Calculated properties

formula & system & method & remark & stable charge state q for all Fermi levels in the 4H-SiC gap [e] \\
\hline
C dangling bond (backed by three C, a C on a Si site of the top layer) with added SH near the interface of SiO2 on the polar faces of 4H-SiC (model 4) & at a depth of 1.1 Å in 4H-SiC, measured from interface 1 between its Si face (0001) and SiO2 & TASK & one site in one model; shallow levels aren't counted; a lower structure may be missing; its depth differs with its charge & 0.00 \\